Calculated properties

crystal  symmetry  functional  result
La2IrSn3  Cm  r²SCAN  reflectivity at 450 nm 49 %; reflectivity at 550 nm 51 %; reflectivity at 633 nm 53 %; reflectivity at 650 nm 53 %
NaAg2CrBr6  R3  HSE06  computed minimum vertical gap between the valence and conduction bands 2.30 eV
Rb5Au4  P21/c  r²SCAN  formation energy from the elements -0.3 eV atom⁻¹
Y3MgIr2PdZn2  Amm2  r²SCAN  stiffness coefficient c11 133 GPa; stiffness coefficient c12 94.7 GPa; stiffness coefficient c13 92.9 GPa; stiffness coefficient c22 143 GPa; stiffness coefficient c23 71.8 GPa; stiffness coefficient c33 146 GPa
Pd3PtBi2  Immm  r²SCAN  formation energy from the elements -0.2 eV atom⁻¹
KBaSbS4  P21/m  r²SCAN+rVV10  splitting of the top two valence bands 0.14 eV
Rb2PuHCl6  P-1  r²SCAN+rVV10  E_above_hull 92 meV atom⁻¹; cohesion energy 3.57 eV atom⁻¹; crystal density 3.59 g/cm3; formation energy per atom including spin-orbit coupling -1.996 eV atom⁻¹
Pu4PI5  C2/m  r²SCAN+rVV10  nearest-neighbour bond length d(Pu–P) 2.81 Å; nearest-neighbour bond length d(Pu–I) 3.17 Å
TiH2Te2  C2/m  r²SCAN+rVV10  mean imaginary part of the interband dielectric function from 800 to 2500 nm 13
ScZrPt2  Cmcm  r²SCAN  ρλ along the worst axis 36.0 ×10⁻¹⁶ Ω m²
C19H15N2P  P-1  HSE06  computed band gap 3.7 eV
Y2S  P-3m1  r²SCAN+rVV10  electronic DOS at the Fermi energy 0.51 per eV per atom
V3W  Immm  r²SCAN  reflectivity at 450 nm 53 %; reflectivity at 550 nm 55 %; reflectivity at 633 nm 57 %; reflectivity at 650 nm 57 %
Cs2VI5  Fmm2  r²SCAN+U+rVV10  magnitude of e²qQ/h at the V site 12.9 MHz; highest nuclear quadrupole resonance frequency of vanadium 2.63 MHz
Na2HgThS4  P2/m  r²SCAN  computed direct band gap with SOC 1.65 eV
V5Sb(PO4)6  P1  r²SCAN+U  electron effective mass m* 29.00 m₀